Simulation summary

| Formula | Space group | Case | Functional | Remark | Result |
|---|---|---|---|---|---|
| Cd2InGaO5 | P63/mmc | +1.6% biaxial strain in the (10-10) plane | MACE-MPA-0 (machine-learned potential) | - | volume 14 Å^3/atom |
| SbVO4 | Cmmm | - | r²SCAN | doubtful: it includes the strain energy of another functional's geometry | ΔE_f -2.0 eV per atom |